Simulation summary

Crystal  Case  Method  Remark  Transition level above valence band of β-Ga2O3 (+4/+3) [eV]
C on O's site near the interface of amorphous Al2O3 on β-Ga2O3(-201)  interface 1, 3.4 Å deep in β-Ga2O3  HSE06 hybrid DFT  one site in one model; a metastable level; includes a wider rearrangement of the stack; an unsure charge correction; its depth differs with its charge; this method missed its lab check  3.10